First-principles data

the surface reaction CCHO* + O* ⟶ CCO* + OH* on the Ru(10-15) slab was studied in optB88-vdW//rev-vdW-DF2 (remark: not checked against measurements), where its reaction energy relative to isolated adsorbed species, without coadsorbate interactions equals 0.51 eV. Within RPBE//rev-vdW-DF2, the reaction Mo(acac)* + O* → Mo(CH3C(O)CC(CH3)O)* + OH* on Mo(110) (acac: acetylacetonate) (remark: this method puts whole depositions too far uphill) is found to have a reaction energy relative to isolated adsorbed species, without coadsorbate interactions of 0.70 eV. The reaction [C2F3O2]* + Ru(EtCp)2 → EtCp* + [C2F3O2]Ru(EtCp) (Ru(EtCp)2 = bis(ethylcyclopentadienyl)ruthenium) at a full inhibitor layer of CF3COOH (bound by CF3COOH + OH* → C2O2F3* + H2O; 3.4 per nm²) on amorphous SiO2 film surface with an areal OH density of 4.1/nm² (in-plane cell area 1.45 nm²) was studied in ωB97M-V//r2SCAN+rVV10 (remark: not checked against measurements; one patch of a glass that a learned potential made; the slab has a lower form), where its reaction energy before product desorption, relative to the separated reactants equals 2.15 eV and its reaction energy between isolated reactants and isolated products equals 2.58 eV.